Simulation summary

rhombohedral B10 Ba5 Ge1 O30 Ti4 [R-3]
functional: r2SCAN+rVV10
shear elastic modulus: 47 GPa
Young's modulus of elasticity: 123 GPa

Li3Co2CrO6 [P-3m1]
functional: r2SCAN+U
shear elastic modulus: 99 GPa
Young's modulus of elasticity: 245 GPa

tetragonal Fe1 Pt6 Tm1 [P4/mmm]
functional: r²SCAN
shear elastic modulus: 86 GPa
Young's modulus of elasticity: 229 GPa

trigonal Mg1 Te1 [P-3m1]
functional: r2SCAN+rVV10
shear elastic modulus: 9 GPa
Young's modulus of elasticity: 24 GPa

monoclinic La1 Mn1 O6 Sb1 Sr1 [Pc]
functional: r2SCAN+U
shear elastic modulus: 64 GPa
Young's modulus of elasticity: 167 GPa

monoclinic Cr3 O8 [C2/m]
functional: r2SCAN+U+rVV10
shear elastic modulus: 25 GPa
Young's modulus of elasticity: 60 GPa

monoclinic Cr1 O7 V2 [C2/c]
functional: r²SCAN
shear elastic modulus: 88 GPa
Young's modulus of elasticity: 223 GPa

monoclinic Mg1 N6 Ni1 Ti4 [C2/m]
functional: r²SCAN
shear elastic modulus: 94 GPa
Young's modulus of elasticity: 247 GPa